When Mn3AlB4 (space group Pmmm) is calculated with r²SCAN, the theoretical band gap is 0.00 eV. When MoAgSbS (space group R3m, #160) is calculated with r²SCAN+rVV10, the volume is 19.7 Å^3/atom. When MnMo2O4 (space group Ima2) is calculated with HSE06, the volume is 11.2 Å^3/atom. When Y2Fe3CoSi4 (space group P4/nmm) is calculated with r²SCAN (remark: the magnetic order is undecided), the maximum on-site magnetic moment is 2.60 μB, the Js is 0.57 T, the Fermi-level spin polarization magnitude is 1 % and the energy change from FM to the most stable non-FM ordering is 2 meV per magnetic atom. When NbMnCo (space group Cmcm, #63) is calculated with r²SCAN, the volume is 13.7 Å^3/atom. When PdGaF7 (space group P-1, #2) is calculated with r²SCAN+rVV10, the crystallographic density Dx is 4.95 g/cc, the energy relative to the most stable decomposition products is 14 meV per atom and the cohesive energy (E_coh) is 3.59 eV atom⁻¹. When Nb5N6 (space group P63/mcm, #193) is calculated with PBEsol+DMFT at 600 K, paramagnetic, the m*/m_DFT from DMFT is 1.10, the electronic specific heat coefficient γ per formula unit from dynamical mean-field theory is 11.8 mJ/(mol K²), the largest DMFT instantaneous on-site magnetic moment (z component) is 1.57 μB, the largest long-lived local moment along one axis in paramagnetic DMFT is 0.10 μB and the paramagnetic DMFT band gap is 0.0 eV. We ran r²SCAN on calcium magnesium dioxide (CaMgO2) (space group Fd-3m, #227) and found that its volume is 11.5 Å^3/atom.